Computed values

amorphous indium gallium oxide (In:Ga = 1:5 in atomic ratio) with interstitial oxygen, charge -2, as an oxide ion, with O bonded to Ga at 1.89 Å, Ga at 1.94 Å, Ga at 1.97 Å
functional: DFT (r2SCAN)
remark: a learned potential made the glass
highest harmonic wavenumber of the defect's atoms, with the host held: 619 cm-1
Bader charge of that O: -1.33 e

interstitial O in amorphous In-Ga-Zn-O with an In:Ga:Zn atomic ratio of 2:1:2, charge -2, as an oxide ion, with O bonded to Ga at 1.98 Å, In at 2.09 Å, In at 2.28 Å, In at 2.32 Å
functional: DFT (r2SCAN)
remark: a learned potential made the glass
highest harmonic wavenumber of the defect's atoms, with the host held: 558 cm-1
Bader charge of that O: -1.30 e

F_O defect in amorphous InGaZnO$_{4}$ with a low mass density of 4.75 g cm⁻³, charge -1, as a fluoride ion, with two electrons trapped near it, with F bonded to Ga at 1.84 Å, Zn at 2.00 Å
functional: DFT (r2SCAN)
remark: a learned potential made the glass; in a larger cell the conduction band may take its electrons
highest harmonic wavenumber of the defect's atoms, with the host held: 507 cm-1
Bader charge of that F: -0.78 e

interstitial O in amorphous In-Ga-Zn-O with an In:Ga:Zn atomic ratio of 2:1:3, charge -2, as an oxide ion, with O bonded to In at 2.08 Å, In at 2.09 Å, In at 2.19 Å
functional: DFT (r2SCAN)
remark: a learned potential made the glass
highest harmonic wavenumber of the defect's atoms, with the host held: 620 cm-1
Bader charge of that O: -1.29 e